First-principles data

| formula | space group | system | functional | formation energy from the elements [eV/atom] |
|---|---|---|---|---|
| Ag1 Hg1 O2 Tl1 | C2/c | spin-paired calculation | r²SCAN+rVV10 | -0.46 |
| Ba2 Ca1 Mg3 P4 | P4₂/mcm | - | r²SCAN+rVV10 | -1.10 |
| Li6BeSiH4 | I4/mmm | - | r2SCAN | -0.26 |
| Be1 F6 Mg2 | P312 | - | r²SCAN0 | -3.69 |